G0W0@r2SCAN (with r2SCAN's spin-orbit coupling added) predicts that ordered Hg$_{0.4}$Cd$_{0.4}$Zn$_{0.2}$Se (space group I$\bar{4}$m2, no. 119) has a computed minimum direct band gap (G0W0+SOC) of 0.63 eV and a computed E$_{g}$,dir − E$_{g}$ (G0W0+SOC) of 0.00 eV.

G0W0@r2SCAN (with r2SCAN's spin-orbit coupling added) gives Ag$_{2}$SiO$_{3}$ (silver metasilicate) (space group P2$_{1}$2$_{1}$2$_{1}$, no. 19) a computed minimum direct band gap (G0W0+SOC) of 2.34 eV and a computed E$_{g}$,dir − E$_{g}$ (G0W0+SOC) of 0.00 eV.

G0W0@r2SCAN (with r2SCAN's spin-orbit coupling added) gives As$_{2}$TeSe$_{2}$ (space group P2$_{1}$/c, no. 14) a computed minimum direct band gap (G0W0+SOC) of 1.95 eV and a computed E$_{g}$,dir − E$_{g}$ (G0W0+SOC) of 0.19 eV.

G0W0@r2SCAN (with r2SCAN's spin-orbit coupling added) gives PbTi$_{2}$O$_{5}$ (space group Pmmn, no. 59) a computed minimum direct band gap (G0W0+SOC) of 4.55 eV and a computed E$_{g}$,dir − E$_{g}$ (G0W0+SOC) of 0.18 eV.

G0W0@r2SCAN (with r2SCAN's spin-orbit coupling added) gives AgSc$_{5}$S$_{8}$ (space group C2/m, no. 12) a computed minimum direct band gap (G0W0+SOC) of 2.17 eV and a computed E$_{g}$,dir − E$_{g}$ (G0W0+SOC) of 0.53 eV.

G0W0@r2SCAN (with r2SCAN's spin-orbit coupling added) gives CdAlBO$_{4}$ (space group Pnma, no. 62) a computed minimum direct band gap (G0W0+SOC) of 5.92 eV and a computed E$_{g}$,dir − E$_{g}$ (G0W0+SOC) of 0.11 eV.

G0W0@r2SCAN (with r2SCAN's spin-orbit coupling added) predicts that BiInS (space group C2/m, no. 12) has a computed minimum direct band gap (G0W0+SOC) of 0.65 eV and a computed E$_{g}$,dir − E$_{g}$ (G0W0+SOC) of 0.00 eV.

G0W0@r2SCAN (with r2SCAN's spin-orbit coupling added) gives NaSbI$_{4}$ (space group P2/c, no. 13) a computed minimum direct band gap (G0W0+SOC) of 2.98 eV and a computed E$_{g}$,dir − E$_{g}$ (G0W0+SOC) of 0.00 eV.